First-principles data

* K3Ti4(CN2)8 [P-3m1]: DFT-r2SCAN ρ_calc 2.60 g/cm^3, energy relative to the most stable decomposition products 191 meV/atom, cohesive energy (E_coh) 5.60 eV atom⁻¹, density of states at the Fermi level 0.16 per eV per atom
* CrWZr2B2N2 [No. 38], NSP calculation: DFT-r2SCAN ρ_calc 9.05 g/cm^3, cohesive energy (E_coh) 6.76 eV atom⁻¹, density of states at the Fermi level 0.234 per eV per atom
* GaAg12I4 [No. 21], NSP calculation: r2SCAN+rVV10 ρ_calc 7.72 g/cm^3, cohesive energy (E_coh) 2.78 eV atom⁻¹, density of states at the Fermi level 0.203 per eV per atom
* PdScTe3 [C2/m]: r2SCAN+rVV10 ρ_calc 6.80 g/cm^3, energy relative to the most stable decomposition products 70 meV/atom, cohesive energy (E_coh) 4.06 eV atom⁻¹, density of states at the Fermi level 0.42 per eV per atom
* Mn2SiC [No. 166]: DFT-r2SCAN ρ_calc 5.94 g/cm^3, energy relative to the most stable decomposition products 152 meV/atom, cohesive energy (E_coh) 4.80 eV atom⁻¹
* CBi2 [P-3]: r2SCAN+rVV10 ρ_calc 8.95 g/cm^3, energy relative to the most stable decomposition products 29 meV/atom, cohesive energy (E_coh) 4.24 eV atom⁻¹, density of states at the Fermi level 0.14 per eV per atom
* Pd3RuP5 [No. 36]: r2SCAN+rVV10 ρ_calc 7.15 g/cm^3, energy relative to the most stable decomposition products 178 meV/atom, cohesive energy (E_coh) 4.59 eV atom⁻¹, density of states at the Fermi level 0.44 per eV per atom
* Mn3MoHf2 [No. 194]: DFT-r2SCAN ρ_calc 10.62 g/cm^3, energy relative to the most stable decomposition products 30 meV/atom, cohesive energy (E_coh) 4.83 eV atom⁻¹, density of states at the Fermi level 0.92 per eV per atom